Q: What does PET-OMAD-S (machine-learned potential) give for Ta2NbW5 (Pmm2)?
A: The volume is 16.6 Å³ per atom.

Q: What does PET-OMat-S (machine-learned potential) give for orthorhombic K₄Li₂Na₂SeTe₃ (Fmm2, No. 42)?
A: The volume is 32.0 Å³ per atom.

Q: What does GGA-PBEsol give for rhombohedral Al₃As₂InP₂ (R3m, No. 160) ((0001) in-plane biaxial strain of +2%)?
A: The volume is 23.5 Å³ per atom.

Task: estimate the Stillinger-Weber (force field) result for rhombohedral Cd₃HgTe₄ (R3m, No. 160) (uniaxial strain ε = +1.5% along [11̄00]).
Answer: volume 34.1 Å³ per atom

Task: estimate the GGA-PBEsol result for Y2Au3Zn (R-3m).
Answer: volume 19.8 Å³ per atom

Q: What does PET-OMAD-S (machine-learned potential) give for triclinic O₁₂Sc₅WY (P1, No. 1) ((001) in-plane biaxial strain of -1%)?
A: The volume is 11.4 Å³ per atom.

Q: What does GGA-PBEsol give for tetragonal AgCuHgSnTe₄ (I4̄, No. 82) (at 2 GPa)?
A: The volume is 29.9 Å³ per atom.

Q: What does vdW-DF-cx give for rhombohedral BiCd₂InO₆ (R3, No. 146)?
A: The volume is 13.8 Å³ per atom.

Q: What does SevenNet-0 (machine-learned potential) give for rhombohedral LaLuO₆SiZn (R3, No. 146)?
A: The volume is 11.3 Å³ per atom.

Task: estimate the WC result for tetragonal N₂PbSi (I4̄2d, No. 122).
Answer: volume 13.5 Å³ per atom

Q: What does LDA give for orthorhombic BIn₂P₃ (Imm2, No. 44)?
A: The volume is 19.6 Å³ per atom.

Task: estimate the r²SCAN result for rhombohedral Cu₃In₄ (R3̄m, No. 166).
Answer: volume 18.5 Å³ per atom